DFT (PBEsol) run on HfZr₂MoN₄ in P6̄m2 finished: resistivity at 300 K = 128.6 μΩ cm
DFT (r2SCAN) run on Ag₄Pt₂GaSi in P6̄m2, with the lattice vectors of Mg₄Pt₂GaSi finished: resistivity at 300 K = 29.7 μΩ cm
DFT (r2SCAN) run on ScZn3 in P63/mmc, on the lattice of TiZn3 finished: resistivity at 300 K = 16.7 μΩ cm
DFT (r2SCAN) run on ZrN in R3m (remark: doubtful) finished: resistivity at 300 K = 61.6 μΩ cm [experiment: ZrN (Fm-3m): resistivity = 14 μΩ cm (ceramic, 293 K, sintered body)]
DFT (r2SCAN) run on Mg₂Ag₆B in Fm3̄m, with the lattice vectors of Mg₂Pt₆B finished: resistivity at 300 K = 13.3 μΩ cm
DFT (PBEsol) run on ZnLi₃ in I4/mmm, with the lattice vectors of ZnAl₃ finished: resistivity at 300 K = 12.5 μΩ cm
DFT (PBEsol) run on AuCuSb₂ in Amm2 finished: resistivity at 300 K = 12.9 μΩ cm
DFT (r2SCAN) run on Sr2RhAuN in P4/mmm finished: resistivity at 300 K = 7.7 μΩ cm
DFT (PBEsol) run on AlNi₂In in P6₃/mmc finished: resistivity at 300 K = 5.9 μΩ cm
DFT (PBEsol) run on VWP2 in Imm2 finished: resistivity at 300 K = 20.4 μΩ cm
DFT (PBEsol) run on Nb3IrPt2 in P4/mmm finished: resistivity at 300 K = 13.9 μΩ cm
DFT (PBEsol) run on TiW₃CN₃ in P6̄m2 finished: resistivity at 300 K = 15.7 μΩ cm
DFT (PBEsol) run on Ta₂Mo₃Ni in R3̄m finished: resistivity at 300 K = 71.3 μΩ cm
DFT (r2SCAN) run on Y₂ScInO in P4/mmm finished: resistivity at 300 K = 60.0 μΩ cm
DFT (r2SCAN) run on Zr₃C₂ in C2/m finished: resistivity at 300 K = 22.8 μΩ cm
DFT (r2SCAN) run on SrAgZn2Sn in Imm2 finished: resistivity at 300 K = 24.7 μΩ cm
DFT (r2SCAN) run on InZr6Al in P4/mmm finished: resistivity at 300 K = 43.5 μΩ cm
DFT (r2SCAN) run on Cu₃Zn₅ in Cmmm finished: resistivity at 300 K = 3.7 μΩ cm
DFT (r2SCAN) run on TaRh₇ in Fm3̄m finished: resistivity at 300 K = 11.5 μΩ cm
DFT (r2SCAN) run on hexagonal MoP finished: resistivity at 300 K = 11.1 μΩ cm
DFT (r2SCAN) run on BaMg2Si2 in I4/mmm (remark: doubtful) finished: resistivity at 300 K = 66.5 μΩ cm
DFT (r2SCAN) run on NbTa₄ in I4/mmm finished: resistivity at 300 K = 17.5 μΩ cm
DFT (r2SCAN) run on Au₂Ag₂Al in I4/mmm finished: resistivity at 300 K = 6.3 μΩ cm
DFT (PBEsol) run on Ni2Ge in Pmmn finished: resistivity at 300 K = 13.1 μΩ cm